trirutile zinc tantalate, Cr_Zn, 1 in 4
functional: HSE
remark: doubtful: differences from other cells or methods may come from unequal k-meshes, smearings or other settings
maximum site-projected spin moment: 3.345 μB

AsP5 (space group #8), ultrathin sheet, 1 layer
functional: DFT-LDA
remark: doubtful
EA: 4.4 eV

Al5Ni2TaTi2 (space group #127)
functional: PBEsol+DMFT
largest paramagnetic-state d-shell local moment at long times: 0.172 μB
largest instantaneous d-shell magnetic moment: 1.629 μB
quasiparticle mass enhancement factor m*/m_b: 1.149

Sn2Ca6O (space group #164), He_i^0, 27-atom cell
functional: HISS+SOC
remark: doubtful
calculated ε(lowest unoccupied) − ε(highest occupied): 0.192 eV